Q: What does RPBE give for Cl at the coincidence boundary between Mo (110) and Ti (0001) (one impurity atom per 1.05 nm², near-coincidence match of 15:14 surface cells, in-plane rotation 0.4°, misfit accommodated by straining the titanium 1.4% and -0.6%) (remark: the same calculation in r2SCAN missed its lab check; an idealized interface, with no sites tried inside the Ti; the partner has distorted; a lower, rearranged form isn't counted; the host has moments that may be an artifact)?
A: The Rice-Wang change in the work of separation per solute atom (negative if embrittling) (solute on the Ti fracture surface) is -5.07 eV.

Task: estimate the r2SCAN meta-GGA result for Ti at the Mo(110)/TiN(111) coincidence interface with N-terminated TiN (one solute per 0.98 nm² of interface, lattice-matched at 14:13 surface cells with a 0.8° twist, mismatch strain of 0.2% and -2.7% taken up by TiN) (remark: this method missed its lab check; an idealized interface, with no sites tried inside the TiN; the fracture surfaces are metastable).
Answer: Rice-Wang change in the work of separation per solute atom (negative if embrittling) (solute on the TiN fracture surface) -2.05 eV and change in the work of separation per area (solute on the TiN fracture surface) -0.33 J/m²

Task: estimate the RPBE result for P substituting for Al at the coincidence interface of RuAl(110) with Si-terminated 3C-SiC(111) (one solute atom per 1.64 nm², matched at 13:20 surface cells, rotated by 16.1°, SiC strained by 0.8% and -1.3%) (remark: the same calculation in r2SCAN missed its lab check; an idealized interface, with no sites tried inside the SiC).
Answer: Rice-Wang change in the work of separation per solute atom (negative if embrittling) (solute on the RuAl fracture surface) -0.20 eV

Task: estimate the rev-vdW-DF2 result for Sn at the coherent interface of Cu(111) with two sheets of h-BN (one solute atom per 0.66 nm², matched at 1:1 surface cells, rotated by 0°, BN strained by 0.7% and 0.7%) (remark: the same calculation in r2SCAN missed its lab check; an idealized interface, with no sites tried inside the BN; includes a transfer of charge that parted faces wouldn't have).
Answer: Rice-Wang change in the work of separation per solute atom (negative if embrittling) (solute on the BN fracture surface) 3.35 eV

Q: What does RPBE give for titanium impurity at the (11-22)[1-100] symmetric tilt boundary in hexagonal close-packed ruthenium (0.95 nm² per solute atom) (remark: only its sign in r2SCAN was checked against measurements)?
A: The Rice-Wang change in the work of separation per solute atom (negative if embrittling) (solute left where the cleavage finds it) is -0.11 eV.

Task: estimate the GGA-PBEsol result for Cl impurity at the Σ5 (210)[001] symmetric tilt grain boundary in face-centered cubic Rh (0.81 nm² per solute atom) (remark: only its sign in r2SCAN was checked against measurements).
Answer: Rice-Wang change in the work of separation per solute atom (negative if embrittling) (solute left where the cleavage finds it) -3.29 eV

Q: What does r2SCAN meta-GGA give for S in place of an interfacial Ru atom in the RuAl(110)/Ti(0001) coincidence cell (one impurity atom per 1.26 nm², near-coincidence match of 10:18 surface cells, in-plane rotation 5.3°, misfit accommodated by straining the titanium -2.2% and -4.2%) (remark: this method missed its lab check; an idealized interface, with no sites tried inside the Ti; the conductor would break within itself first)?
A: The Rice-Wang change in the work of separation per solute atom (negative if embrittling) (solute on the Ti fracture surface) is -3.39 eV and the change in the work of separation per area (solute on the Ti fracture surface) is -0.43 J/m².

Q: What does r2SCAN meta-GGA give for Si at the coincidence boundary between Mo (110) and Ru (0001) (one impurity atom per 1.05 nm², near-coincidence match of 15:16 surface cells, in-plane rotation 24.7°, misfit accommodated by straining the ruthenium 3% and 0.9%) (remark: this method missed its lab check; an idealized interface, with no sites tried inside the Ru)?
A: The Rice-Wang change in the work of separation per solute atom (negative if embrittling) (solute on the Ru fracture surface) is -0.08 eV and the change in the work of separation per area (solute on the Ru fracture surface) is -0.01 J/m².